Calculated properties

hybrid DFT (HSE06) gives the O vacancy (VO) in monoclinic ZrO2 (charge +1, spin 1/2, on the O site with 3 Zr at a mean 2.09 Å, about C1 symmetry, nucleus: Zr with 6 O at 2.04 to 2.26 Å, with the most spin) (remark: hardly checked against measurements for such a metal; much of the isotropic part may be the PAW potential's error; the isotropic part is numerically unsure by about 3 MHz; the orbital term is left out, and may be large; the isotropic part lacks core polarization) an isotropic ⁹¹Zr hyperfine coupling a of -74.1 MHz.